Within PBE, WSnO5 in Pm, no. 6 (+2.4% strain applied along the [100] axis) is found to have a volume per atom of 14.0 Å^3/atom.

CrSrBO4 in Ccc2, no. 37 was studied in PBE+U, where its volume per atom equals 15.8 Å^3/atom.

HgCdSeTe in R3m, no. 160 (-1% strain applied along the [0001] axis) was studied in PBEsol, where its volume per atom equals 31.4 Å^3/atom.

Within PBEsol, CaSr3Se4 in Cmmm, no. 65 (remark: doubtful: it includes the strain energy of another functional's geometry) is found to have an E_f of -2.05 eV per atom.